At the B1WC level, Cs2AuI (R-3m) shows a calculated Eg (direct) of 3.962 eV.
At the GGA-PBEsol level, K2NaLiZn2Te4 (C222) shows a volume per atom of 29.0 Å³ per atom.
At the GGA-PBEsol level, inverse Heusler Mn2FeAl (F-43m) (remark: doubtful) shows a density of states within about 0.2 eV of the Fermi energy of 1.169 states/eV per atom, an average Fermi velocity of 1.125 10⁵ m/s, an electron spin polarization in an energy window around EF of 91.35 %, a VRH shear modulus G of 81.22 GPa, an E_Hill of 211.0 GPa and a stiffness matrix element C11 of 234.3 GPa.
At the GGA-PBEsol level, Ga2Al2N3P (Pmm2) (remark: without LO-TO splitting) shows a highest optical phonon frequency at Γ of 664 cm-1.
At the GGA-PBEsol level, Sr3ZnN2O (P4/mmm) shows a bulk elastic modulus of 79 GPa.
According to GGA-PBEsol, MoTa2V3C3 (P3m1) has a stiffness matrix element C33 of 470.7 GPa, a stiffness matrix element C44 of 99.20 GPa, a ν_VRH of 0.277, a longitudinal acoustic velocity (polycrystalline average) of 6.538 km/s, a shear sound speed (polycrystalline) of 3.632 km/s and a Debye temperature (elastic) of 527.2 K.
At the r²SCAN-L level, MgCoSb (F-43m) shows a volume per atom of 18.1 Å³ per atom.
According to GFN1-xTB (tight binding), In4AlP4Sb (R3m) has a volume per atom of 26.4 Å³ per atom.